* SrGe4O9 in P321: r2SCAN density 4.87 g/cm³, cohesive energy 5.14 eV/atom
* Zr5Hg2Pb2C2N2 in P-3m1: r2SCAN density 9.58 g/cm³, cohesive energy 5.60 eV/atom, states at Fermi level 0.32 per eV per atom
* FeHf2N4 in Cmcm: r2SCAN density 9.81 g/cm³, energy above competing phases 130 meV/atom, cohesive energy 6.38 eV/atom
* Na3CuSc2In2S8 in P2/m: r2SCAN+rVV10 density 3.72 g/cm³, energy above competing phases 13 meV/atom, cohesive energy 4.31 eV/atom
* NaCdAlF6 in P6322: r2SCAN+rVV10 density 4.12 g/cm³, energy above competing phases 50 meV/atom, cohesive energy 4.51 eV/atom
* PtCd15Ge8Si8P32 in P-4: r2SCANh density 4.43 g/cm³
* MgTi2N in P-3m1: r2SCAN density 3.82 g/cm³, cohesive energy 4.99 eV/atom, states at Fermi level 0.505 per eV per atom
* Ba6Zn2MnHfMo2O18 in Immm: r2SCAN+U density 6.91 g/cm³, energy above competing phases 29 meV/atom
* RbTaO3 in Pm-3m: r2SCAN density 7.96 g/cm³, cohesive energy 6.28 eV/atom
* orthorhombic CaTa2O6: r2SCAN density 7.40 g/cm³, energy above competing phases -29 meV/atom, cohesive energy 7.15 eV/atom
* HgZn3Te4 in P-43m: r2SCAN+rVV10 density 6.35 g/cm³, energy above competing phases 10 meV/atom, cohesive energy 2.41 eV/atom
* HgIn4Ge4Si5As6 in Cc: r2SCAN density 5.23 g/cm³, energy above competing phases 96 meV/atom, cohesive energy 3.39 eV/atom
* Ni9Al6Si10 in Imm2: PBEsol density 4.94 g/cm³, energy above competing phases 21 meV/atom, states at Fermi level 0.23 per eV per atom
* Li2Mn2Al3 in I4/mmm: r2SCAN density 3.22 g/cm³, energy above competing phases 27 meV/atom, cohesive energy 3.15 eV/atom, states at Fermi level 0.37 per eV per atom
* Fe3Pt in P63/mmc: r2SCAN density 11.36 g/cm³, energy above competing phases 91 meV/atom, cohesive energy 5.03 eV/atom, states at Fermi level 0.72 per eV per atom
* MgZnSiO4 in I212121: r2SCAN density 3.82 g/cm³, energy above competing phases 37 meV/atom, cohesive energy 5.36 eV/atom
* Mg22Ti6O27 in P-1: r2SCAN density 3.98 g/cm³, energy above competing phases 39 meV/atom, cohesive energy 5.45 eV/atom
* MgCu3 in R-3m: r2SCAN density 6.59 g/cm³, cohesive energy 3.41 eV/atom, states at Fermi level 0.313 per eV per atom
* Fe2NiPt in I4/mmm: r2SCAN density 12.07 g/cm³, cohesive energy 5.16 eV/atom, states at Fermi level 0.607 per eV per atom
* Mg4ThN4 in I4/m: r2SCAN density 5.48 g/cm³, energy above competing phases 73 meV/atom, cohesive energy 4.64 eV/atom
* Sr2Hf3N5 in P21/m: r2SCAN density 9.41 g/cm³, energy above competing phases 41 meV/atom, cohesive energy 6.30 eV/atom, states at Fermi level 0.16 per eV per atom
* InGa3Te4 in Pm: r2SCAN+rVV10 density 5.44 g/cm³, energy above competing phases 3 meV/atom, cohesive energy 3.14 eV/atom
* TeSe5 in C2: r2SCAN+rVV10 density 5.17 g/cm³, energy above competing phases 2 meV/atom, cohesive energy 2.67 eV/atom
* Sr3AlN3 in Cmce: r2SCAN+rVV10 density 4.77 g/cm³, energy above competing phases 58 meV/atom, cohesive energy 4.44 eV/atom